- ZrHg$_{3}$S$_{2}$Cl$_{6}$ (P2$_{1}$/c): r2SCAN+rVV10 m$_{e}$* at 17° from the ab-plane normal 1.1 mₑ, electron effective mass along b 1.4 mₑ, effective mass of electrons at an angle of 17° to the crystallographic a axis 1.6 mₑ
- PbZn(SO4)2 (R-3): r²SCAN effective mass of conduction electrons within the a–b plane 0.86 mₑ, electron m* (∥ c) 1.3 mₑ